| Formula | Space group | Case | Functional | Remark | Result |
|---|---|---|---|---|---|
| ordered In0.5Al0.5P0.25Sb0.75 | P-4m2, tetragonal | - | PET-OMAD-S (machine-learned potential) | - | shear modulus (Hill average) 26.09 GPa; Young's modulus (Hill average) 66.63 GPa; elastic constant C11 90.73 GPa; elastic constant C12 20.84 GPa; elastic constant C13 37.82 GPa; elastic constant C33 73.57 GPa |
| AlFeRe2 | Pmmm, orthorhombic | - | AM05 | - | calculated band gap 0.00 eV |
| CdZn5S3Te3 | P3m1 | - | GGA-PBEsol | - | shear modulus (Hill average) 22.74 GPa; Young's modulus (Hill average) 60.14 GPa; elastic constant C11 85.62 GPa; elastic constant C12 41.94 GPa; elastic constant C13 34.90 GPa; elastic constant C33 115.3 GPa |
| EuAs2O4I | P4/mmm, tetragonal | - | r²SCAN | - | calculated band gap 0.00 eV |
| Si2AsN3 | P21, monoclinic | - | evGW0@PBEsol | - | calculated band gap 2.73 eV |
| In3Zn3Pt2PdZr3 | Imm2, orthorhombic | pressurized to 20 GPa | GGA-PBEsol | - | lowest optical phonon at the zone centre (negative if imaginary) 39.10 cm⁻¹ |
| C2Si3 | Imm2, orthorhombic | - | GGA-PBEsol | - | density of states within about 0.2 eV of the Fermi level 0.319 states/eV per atom |
| Mg2HfTiO6 | R3 | +1.5% uniaxial strain along [0001] | HSE | - | calculated smallest direct gap 5.487 eV |
| BaCoSiO6 | P312 | on the lattice of BaIrSiO6 | PBEsol+SOC | - | magnetic moment 0.33 μB per atom |
| Rb4HCl3 | Cmmm, orthorhombic | - | r²SCAN | - | lattice constant a 9.214 Å; lattice constant b 13.01 Å; lattice constant c 4.601 Å; density 2.704 g/cm³; mean distance to the nearest neighbour 3.213 Å; mean distance from Cl to its 6 nearest neighbours 3.282 Å |
| AgPtCd2 | P4/mmm, tetragonal | - | SevenNet-l3i5 (machine-learned potential) | - | elastic constant C11 149.9 GPa; elastic constant C12 78.62 GPa; elastic constant C13 108.4 GPa; elastic constant C33 152.7 GPa; elastic constant C44 31.14 GPa |
| ordered Mg0.5Zn0.5SnSe1.5Te0.5 | Cm, monoclinic | - | r²SCAN | doubtful: the cell and its end members may not have kept one structure | energy of mixing from Mg2Sn2Se3Te and Zn2Sn2Se3Te in the Cm structure 3.516 meV/atom |